First-principles data

According to r²SCAN on r²SCAN+rVV10 geometries, reacted HF (split into F (on Hf) and H (on O)) on amorphous HfO₂ with 6.7 OH groups/nm² (adsorbed at an areal density of 0.84/nm²) (remark: one small patch, and a learned potential made the glass; other products may be lower) has a ΔE_vac relative to the adsorbate-free surface of -0.23 eV.

At the r²SCAN on r²SCAN+rVV10 geometries level, reacted CO2 (inserted into a surface Si-Si bond) on dimerized Si(100) (2×1) with a monolayer of H, one on each dimer atom (adsorbed at an areal density of 0.85/nm²) (remark: other products may be lower) shows a ΔE_vac relative to the adsorbate-free surface of 0.68 eV.